DFT results

r2SCAN predicts that Sc4TiO8 (C2/m) has a theoretical density of 3.735 g/cm^3, an avg. NN distance rNN of 1.996 angstrom, a lattice parameter a of 11.96 angstrom, a lattice constant b of 3.108 angstrom, a c-axis lattice parameter of 10.13 angstrom and a lattice angle β of the conventional cell of 122.9 degrees.

LAK predicts that NbCrN (P4/nmm) (+4.5% shear strain between [100] and [001]) has a density of states N(E) averaged over approximately EF ± 0.2 eV of 0.372 states/eV per atom.